We ran r2SCAN+rVV10 on the interface between Au(111) and CaWO4(112) (scheelite type) and found that its film–substrate separation is 1.98 angstrom.
When the interface between Cu(111) and KCl(001) (rock salt type) is calculated with r2SCAN+rVV10, the film–substrate separation is 2.90 angstrom.